Computed values

With r2SCAN+rVV10 on rev-vdW-DF2 geometries, we obtain for an ordered monolayer of the carboxylic acid C12H22O2 (R-COOH → RCOO* + H*, R = undec-10-enyl, H* on a surface anion) on clean α-Al₂O₃(0001) surface (2.56 × 10¹⁴ molecules/cm², 1 per cell) (remark: not checked against measurements) a SAM formation energy per molecule vs the unfunctionalized surface and gas-phase precursor (negative if exothermic) of -2.98 eV.
With rev-vdW-DF2, we obtain for an ordered monolayer of the phosphonic acid C12H27O3P (R-PO(OH)2 → RPO3H* + ½ H2, R = dodecyl) on bare Au(111) (3.92 molecules per nm², 2 per cell) (remark: not checked against measurements; without the herringbone reconstruction) a SAM formation energy per molecule vs the unfunctionalized surface and gas-phase precursor (negative if exothermic) of -1.32 eV, a ΔE_rxn per unit area (vs uncoated surface + gas, negative if exothermic) of -5.2 eV/nm² and a bare-surface work function Φ0 of 5.49 eV.
With optB88-vdW on rev-vdW-DF2 geometries, we obtain for an ordered monolayer of the alkyne C6H10 (R-C≡CH → RCC* + ½ H2, R = butyl) on bare Mo(110) surface (3.58 × 10¹⁴ molecules/cm², 1 per cell) (remark: not checked against measurements) a SAM formation energy per molecule vs the unfunctionalized surface and gas-phase precursor (negative if exothermic) of -3.68 eV.
With rev-vdW-DF2, we obtain for an ordered monolayer of the phosphonic acid C10H6F17O3P (R-PO(OH)2 → RPO3H* + ½ H2, R = 1H,1H,2H,2H-perfluorodecyl) on bare Cu(111) surface (3.04 × 10¹⁴ molecules/cm², 1 per cell) (remark: not checked against measurements) a SAM formation energy per molecule vs the unfunctionalized surface and gas-phase precursor (negative if exothermic) of -1.84 eV, a ΔE_rxn per unit area (vs uncoated surface + gas, negative if exothermic) of -5.6 eV/nm² and a bare-surface work function Φ0 of 5.06 eV.